First-principles data

Compound  Case  Method  Remark  ⁷¹Ga quadrupolar coupling constant C_Q [MHz]
underdense amorphous InGaZnO₄ of density 4.75 g/cm³  Ga atom (bonded to 4 O at 1.81 to 1.90 Å) (the higher in coupling of 2 such), defect-free, melt-quenched sample 1  LAK on r2SCAN geometries  such values missed their lab check; a learned potential made the glass; the sign means little, as η is near 1  18.0